At the PBEsol ΔSCF on r2SCAN+rVV10 geometries level, a surface In atom (bonded to 4 O, and to O of the adsorbate; 1.2 Å below the adsorbate-free surface's top heavy atom) beside reacted hexafluoroacetylacetone (enol) (split into C5HF6O2 (on In and Zn) and H (on O)) on InGaZnO₄ (amorphous, bare surface) (at a coverage of 0.86/nm²) (remark: its lab check passed, but had no case like this; one small patch, and a learned potential made the glass; other products may be lower) shows a binding energy offset of the indium 3d5/2 photoemission peak from the substrate's own peak of 0.54 eV.